| Crystal | System | Theory | Remark | Vertical trap level above E<sub>V</sub> of In<sub>0.5</sub>Ga<sub>0.5</sub>As, charge state +3 → +2 [eV] | Energy gained by relaxing the defect in charge state +2 from the geometry of charge state +3 [eV] | Vertical trap level above E<sub>V</sub> of In<sub>0.5</sub>Ga<sub>0.5</sub>As, charge state +2 → +3 [eV] | Energy gained by relaxing the defect in charge state +3 from the geometry of charge state +2 [eV] | ΔQ (+3/+2) [amu^½ Å] |
|---|---|---|---|---|---|---|---|---|
| an As vacancy near the interface of Al2O3 on As-terminated In0.5Ga0.5As(001) | 9.7 Å into the In0.5Ga0.5As from interface 1, the upper As-terminated (001) face of In0.5Ga0.5As against Al2O3, at a site bonded to 2 Ga + 2 In | HSE06 | one site in one model; a metastable level; this method missed its lab check | 0.54 | 0.52 | -0.63 | 0.65 | 10.3 |